Simulation summary

## MgSc2Au [No. 123], point defect Ag_Mg, 25% Ag substitution
GGA-PBEsol results
density of states within about 0.4 eV of the Fermi energy: 0.786 states/eV per atom

## KTlPb2Br6 [No. 146]
revTPSS results
theoretical width of the largest electronic gap close to EF: 2.671 eV
theoretical energy separation between the highest filled and lowest empty states: 2.671 eV

## ZrTaC2 [No. 12], (010) surface, 4.8 Å thick film
GGA-PBEsol results
γ_surf: 3.7 J m-2

## Pd2AuSi4 [No. 166], point defect Pd_Si^{×} (6-fold site), 28 atoms/cell
r²SCAN results
density of states within about 0.4 eV of the Fermi energy: 0.329 states/eV per atom

## ScAuAg [No. 129]
GGA-PBEsol results
density of states within about 0.2 eV of the Fermi energy: 0.334 states/eV per atom
VRH shear modulus G: 48.93 GPa
Hill-averaged Young's modulus: 128.9 GPa
C11: 146.4 GPa
C12: 111.8 GPa
C13: 82.68 GPa

## NbMnAs [P-62m], (10-10) surface, 5.6 Å film
HSE results
remark: not the ground state
theoretical band gap: 0.0 eV

## Co2Pt4Ni3 [No. 12], (001) surface, 12.8 Å thick film
GGA-PBEsol results
net magnetization: 0.8 Bohr magnetons per atom

## Mn6CN2 [No. 162], point defect N_i^{×}, 27 atoms/cell
OFR2 results
density of states within about 0.4 eV of the Fermi energy: 0.591 states/eV per atom
spin polarisation near the Fermi level: -4.42 %
total magnetic moment per cell: 39.12 Bohr magnetons
maximum atom-resolved spin moment: 2.377 Bohr magnetons